LDA gives Hf4Bi2AsP (P-3m1) an electronic density of states near the Fermi level (within about 0.4 eV) of 0.304 states/eV per atom.